First-principles data

Crystal; Symmetry; System; Theory; Remark; Result
rutile TiO₂ supercell (8 formula units) with 1 Hf substituting for Ti; -; (101) thin film with in-plane lattice fixed to that of IrO₂, P1̄ structure, axes as in undistorted rutile; PBEsol; "the same calculation in r2SCAN+rVV10 missed its lab check; for one orientation of the dopants; r2SCAN+rVV10 missed a lab check of how strain shifts anatase's soft mode; undoped rutile TiO2 comes out much too soft"; "polar soft-mode frequency ωSM along a 45 1/cm; frequency of the soft mode polarized along b 45 1/cm; wavenumber of the soft transverse optical phonon polarised along c 45 1/cm; a-axis soft-mode contribution normalized to the a-axis ionic dielectric constant 0.48; Δε_soft/ε_ion along b 0.32; relative weight of the soft mode in the phonon part of the permittivity (E ∥ c) 0.34"
tetragonal (P42/nmc) Hf₀.₅Zr₀.₅O₂ doped with 6.25 at.% Ti (cation basis); -; +3% biaxial strain relative to the polar phase's (111) plane, lowest-energy orientation for this phase, one Hf₁₅Zr₁₅Ti₂O₆₄ SQS cell; LDA; "the same calculation in r2SCAN+rVV10 missed its lab check; the tetragonal cell is distorted, and is tetragonal only on average"; "average clamped static dielectric constant 44.8; static εzz at fixed strain, z along the film normal and the fourfold axis at about 55° to z 26.2; smallest principal component of the clamped static dielectric tensor 19.8; middle eigenvalue of the static dielectric tensor at fixed strain 30.9; maximum principal value of the clamped static dielectric tensor (constant strain) 83.7"
gaseous Rh(iPr-amd)3; -; iPr-amd: N,N'-diisopropylacetamidinato; PBE0-D3(BJ); -; "shortest center-to-ligand Rh-N distance 2.066 Å; d_max(Rh-N), center to ligand 2.078 Å; central Rh atomic charge from intrinsic atomic orbitals 0.97 e; Bader partial charge on the Rh centre 1.21 e"
gallium(III) nitride; P6₃mc; As substituting for N at an extrinsic stacking fault (ESF) on (0001), in the q = 0 charge state; HSE06 on r2SCAN geometries; not checked against measurements; "E_seg at the site nearest the fault plane, negative for binding -0.109 eV; minimum segregation energy among sites near the fault, negative if attractive -0.124 eV"
amorphous In-Ga-Zn oxide (In:Ga:Zn = 3:1:2); -; "O atom (bonded to 3 In and 1 Zn; 3.39 Å from the defect) at an O vacancy holding one H (charge -1; as H on metal; the missing O was bonded to 3 In and 1 Zn; nearest metals In at 1.7 Å, In at 2.1 Å, In at 2.5 Å, In at 2.7 Å and Zn at 3.7 Å)"; LAK on r2SCAN geometries; "such values missed their lab check; a learned potential made the glass; it may ionize in a larger cell; metals trap two of the electrons, and in HSE06 such forms are almost never as stable as charge +1"; C_Q (e²qQ/h) of ¹⁷O 2.47 MHz
gas-phase abstraction Ir(MeCp)(chd) + NH2 → Ir(cyclo[C(CH2)CHCHCHCH])(chd) + NH3; -; chd: 1,3-cyclohexadiene; PBE0-D3(BJ)//ωB97X-D3(BJ); the same calculation in ωB97M-V missed its lab check on transition metals' reaction enthalpies; reaction enthalpy ΔHr (298 K) -63.2 kJ mol⁻¹
beta-gallium(III) oxide; C2/m; vacancy-C pair (VO–CO), charge +2, on the O site with 4 Ga at 1.87 to 2.08 Å and the O site with 3 Ga at 1.84 to 1.94 Å, atom: C with 1 O at 1.57 Å and 3 Ga at 1.94 to 2.00 Å, part of the defect; r2SCAN ΔSCF; such values missed their lab check; C 1s initial-state CLS vs. C_i (q = +4) -6.32 eV
amorphous Si₃N₄ film surface with NH₂ and NH site densities of 4.3 and 4.3 nm⁻², respectively; -; "tetraisopropoxohafnium adsorbed on a full inhibitor layer of acetic acid (bound by AcOH + NH2* → C2H3O2* + NH3; 4.3 per nm²), less one molecule per cell,, surface cell area 1.16 nm², p = 10 Pa"; transition-state theory on ωB97M-V//r2SCAN+rVV10; "not checked against measurements; crowded by its periodic images; one patch of a glass that a learned potential made; the slab has a lower form; with estimated vibrations"; log₁₀ of the equilibrium fractional surface coverage of the undissociated molecule at 250 °C, reactions excluded -4.9